DFT results

unsupported (110) thin film of polar orthorhombic HfO2 (space group Pmn21) with a thickness of 5 metal-atom layers, indexing cell: 3.4 × 5.1 × 3.8 Å, in-plane lattice: relaxed, reference area: as cut, surfaces: bare
functional: r²SCAN+rVV10
remark: not checked against measurements; the film left that phase as it relaxed, and what it became depends on the search
surface excess energy per unit area relative to the parent crystal, averaged over both sides: 1.381 J/m²
ΔE vs. bulk monoclinic (P21/c): 512.0 meV per cation
magnitude of the vacuum-level step across the film: 0.00 eV